Q: What does optB86b-vdW give for 1L-GaTe (GaSe type) on polar 1L α-In2Se3 (1×1 on 1×1 supercells, polar layer strained to fit, its dipole pointing away from the GaSe-type GaTe on its sixfold side) (remark: not checked against measurements; sensitive to the choice of valence shells)?
A: The interlayer E_bind is 21.43 meV Å⁻² and the vertical separation between the closest atomic planes of neighboring layers is 3.010 Å.

Q: What does r²SCAN+rVV10//rev-vdW-DF2 give for O2 adsorbate on NiAl(100), Al-terminated (remark: the same calculation in rev-vdW-DF2 missed its lab check on binding energies; some starts fell apart, so it may be short-lived)?
A: The ΔG_ads (harmonic approximation, 200 °C, 10 Pa) is -2.76 eV, the ΔG_ads (harmonic approximation, 300 °C, 10 Pa) is -2.52 eV and the ΔG_ads (harmonic approximation, 400 °C, 10 Pa) is -2.29 eV.

Q: What does RPBE give for Al substituting for Ni at the coincidence interface of Si-terminated NiSi2(111) with O-terminated α-quartz SiO2(0001) (one solute atom per 0.88 nm², matched at 7:4 surface cells, rotated by 19.1°, SiO2 strained by 2.4% and 2.4%) (remark: the same calculation in r2SCAN missed its lab check; an idealized interface, with no sites tried inside the SiO2; the partner has distorted; the conductor would break within itself first; the bare oxygen-rich face may have a lower form)?
A: The Rice-Wang strengthening energy per solute atom (positive = strengthening, negative = embrittling), solute remaining on the NiSi2 surface is -1.20 eV.

Q: What does LAK on r²SCAN+rVV10 geometries give for Cl-doped 2H-WSe2 (P63/mmc) with 2.08% of Se sites substituted (6.7×10²⁰ cm⁻³) (bulk layered compound, periodic impurities in the neutral charge state, lattice vectors from r2SCAN+rVV10 before doping, SOC off) (remark: the same calculation in HSE06 missed its lab check)?
A: The rigid-band electron optical effective mass of the undoped host at equal carrier density is 0.568 m_e and the bare plasma frequency ωp of the pristine host under rigid-band n-type doping to the same carrier density is 1.28 eV.

Task: estimate the HSE06+D3(BJ)//r²SCAN+rVV10 result for a single Au adatom on Si(111), with one Cl on each top Si atom (remark: the same calculation in r2SCAN+rVV10 missed its lab check on metal adatoms; the adatom is metastable, as it's lower once it enters or rearranges the surface; may depend on the cell and k-mesh).
Answer: adsorption energy relative to the free atom (negative = bound) -0.636 eV

Q: What does HSE06 ΔSCF on r²SCAN geometries give for the silicon-carbon pair (Si_Ga–C_As) in zinc-blende gallium(III) arsenide (charge 0, atom: Ga with 1 C at 2.10 Å and 3 As at 2.50 to 2.53 Å, 2.1 Å from the defect) (remark: such values missed their lab check, which had only other elements; one k-point can split like atoms by about 0.3 eV)?
A: The Ga 2p core-level shift relative to the perfect crystal is 0.04 eV.

Task: estimate the HSE06 on r²SCAN+rVV10 geometries result for polar orthorhombic (Pca21) HfO2 with Sc on 6.25% of the cation sites and compensating vacancies on 1.56% of the O sites ((001) film at 0% biaxial strain, one quasi-random Hf30Sc2O63 cell, uniform polarization reversal through the tetragonal structure) (remark: not checked against measurements).
Answer: ferroelectric switching barrier 66.5 meV per formula unit

Q: What does LC-ωPBE-D3(BJ)/SMD//B3LYP-D4 give for the aqueous cleavage of the B-O bond of B(OH)F-OSi(OH)3 (a cluster model of borosilicate glass) by HF with HCl (3 further explicit waters, etchant at 1 mol/L, its parts already together, associative path) (remark: this method missed its lab check; in ωB97M-V/SMD it lies below a neighboring minimum, so is no barrier from that side)?
A: The ΔG(separated reactants → TS2) at 25 °C (H transfer) is -2.4 kJ/mol.

Task: estimate the optB88-vdW//rev-vdW-DF2 result for the reaction Mo(PhEt)2* → Mo(cyclo[C(CHCH3)CHCHCHCHCH])(PhEt)* + H* on Mo(110) precovered with 4.6 NH per nm² (1.75 nm² cell, PhEt: ethylbenzene) (remark: the same calculation in rev-vdW-DF2 missed its lab check on clean surfaces' barriers; the barrier may be far too high, as the path may not begin at the reactant's lowest pose).
Answer: ETS − EIS, with the adsorbed reactant as initial state 0.47 eV

Q: What does optB88-vdW//rev-vdW-DF2 give for the reaction Rh(Me-amd)(CO)2* → Rh(CO)2* + Me-amd* on Rh(111) precovered with 10.2 Si per nm² (1.57 nm² cell, Me-amd: N,N'-dimethylacetamidinate) (remark: the same calculation in rev-vdW-DF2 missed its lab check on clean surfaces' barriers; the surface itself rearranges; it binds differently on the clean surface)?
A: The transition-state energy relative to that on the clean surface, both referenced to the gas phase is -0.15 eV.

Task: estimate the r²SCAN result for interstitial oxygen near the interface between amorphous HfO2 and the underlying amorphous InGaZn4O7 (1.6 Å deep into amorphous HfO2 (interface 2), Q = +2 bonded to 1 O, Q = -2 bonded to 1 Hf + 1 In + 2 Zn) (remark: one site in one model; the defect moves or rebonds away from this site; its depth differs with its charge; the same calculation in HSE06 missed its lab check).
Answer: effective correlation energy U_eff at charge state 0 0.30 eV and effective correlation energy U_eff at charge state -1 -0.68 eV

Q: What does PBEsol on r²SCAN+rVV10 geometries give for a RuAl/Hf0.5Zr0.5O2/RuAl capacitor (polar Pca2_1 (001) film, (110) electrodes, short-circuited) (8 cation planes thick, ordered alloy, CsCl-type RuAl strained to fit the film, abrupt single-domain model, polarization counted from cubic fluorite, with 1/2 O removed and 1/2 F added for each outermost cation at its top interface, polarized away from the top interface) (remark: the same calculation in HSE06 missed its lab check)?
A: The electron SBH at the interface on the tail side of the polarization vector is 1.29 eV, the electron Schottky barrier height with polarization pointing toward the interface is 1.45 eV, the p-type Schottky barrier with polarisation pointing away from the interface is 2.76 eV and the Schottky barrier for holes ΦBp (P toward the contact) is 2.59 eV.

Task: estimate the r²SCAN result for zirconium disilicide (space group Cmcm, #63) (C49 structure, axes c < a < b, in tension along [010], other stresses relaxed).
Answer: lowest phonon frequency at 17.5% tensile strain (small-supercell wavevectors, translational modes excluded, negative if imaginary) 2.23 THz

Q: What does PBEsol on HSE06 geometries give for gallium-site mercury in wurtzite gallium(III) nitride (space group P63mc, #186) (charge +1, spin 1, about Cs symmetry, nucleus: Ga with 4 N at 1.93 to 1.97 Å, 1.97 Å from the atom with the most spin) (remark: the isotropic part lacks core polarization)?
A: The ⁶⁹Ga isotropic hyperfine coupling is -24.3 MHz and the Ga-69 dipolar hyperfine constant A_dip (A∥ = A_iso + 2A_dip) is 1.16 MHz.

Q: What does optB86b-vdW on r²SCAN geometries give for silicon-site osmium in nickel disilicide (space group Fm-3m, #225) (element-rich limits at μi = μi(pure element) or where a vacancy formation energy reaches zero, other compounds neglected) (remark: not checked against measurements)?
A: The dissolution energy of Os from bulk Os (Ni-rich) is 0.22 eV and the dissolution energy of Os from bulk Os (Si-rich) is 0.71 eV.

Q: What does r²SCAN+rVV10//rev-vdW-DF2 give for Hf(NH2)Cl4* → Hf(HCl)(NH)Cl3* on Hf/N-terminated HfN(100) (remark: the same calculation in rev-vdW-DF2 missed its lab check; no saddle was found on the path)?
A: The peak energy of the proposed reaction pathway with respect to the adsorbed reactant is 1.96 eV.